First-principles data

Q: What does HSE06 give for Ba on Hf's site in monoclinic HfO2 (P21/c) (charge -1, spin 1/2, about C1 symmetry) (remark: this charge is never the stable one)?
A: The net spin on all the Ba atoms is 0.02 electrons, the net spin on all the Hf atoms is -0.03 electrons and the net spin on all the O atoms is 1.01 electrons.